formula; symmetry; case; functional; remark; result
Fe3MnSi4; R3, No. 146; -; r²SCAN; doubtful: it includes the strain energy of another functional's geometry; formation energy -0.3 eV/atom
Cu4AgIr2Ru; R-3m, No. 166; -; SevenNet-0 (machine-learned potential); -; formation energy 0.3 eV/atom
Ir8Te5S7; P1, No. 1; -; M11-L; -; theoretical band gap 0.8 eV
ZrCrN2; C2/m, No. 12; up-up-down magnetic order; HSE06; -; magnetic moment 0.2 μB/atom